First-principles data

| compound | symmetry | system | functional | result |
|---|---|---|---|---|
| Zr5N6 | C2/m | (11-1) surface | DFT (LDA) | work function 2.9 eV |
| orthorhombic HfP2 | Pnma, No. 62 | - | DFT-r2SCAN | shear modulus G 94 GPa; E 229 GPa |